Simulation summary

Q: What does r²SCAN+rVV10 give for RbCrTe2 (space group P-3m1)?
A: The electron density of states mass is 4.8 m_e, the effective density of conduction states at 300 K is 2.7e+20 per cm³, the distance to the next conduction band of its spin is 0.20 eV, the hole mass is 0.84 m_e, the hole density of states mass is 1.7 m_e and the effective density of valence states at 300 K is 5.8e+19 per cm³.

Q: What does r2SCAN give for tetragonal NaTlHgF₆ (space group P4₂nm)?
A: The mean Bader basin volume (Na) is 8.2 Å³, the mean Bader basin volume (Tl) is 15.4 Å³, the mean Bader basin volume (Hg) is 18.8 Å³ and the mean Bader basin volume (F) is 16.5 Å³.

Q: What does r2SCAN give for monoclinic Rh₄GeSb₃ (space group Pm)?
A: The states at Fermi level with spin-orbit coupling is 0.38 per eV per atom.

Task: estimate the r2SCAN result for LaAgC (space group C2/m).
Answer: resistivity times mean free path along worst axis 37.5 ×10⁻¹⁶ Ω m²

Task: estimate the r²SCAN+rVV10 result for tetragonal Ca₂Sb (space group P4/nmm).
Answer: energy of formation -1.01 eV per atom

Q: What does r²SCAN+rVV10 give for triclinic C₃₂H₂₈Cl₂CuN₄ (space group P-1)?
A: The net moment is 0.01 μB per atom.

Task: estimate the r2SCAN result for tetragonal BaAu₂ZnIn (space group I-4m2).
Answer: interband ε2 (3 eV) 7.5 and interband ε2 (5 eV) 5.4

Q: What does HSE06 give for trigonal Ti₃SeCl₇ (space group P3)?
A: The sizes of the largest moments within atomic spheres (Ti) is 0.81 μB.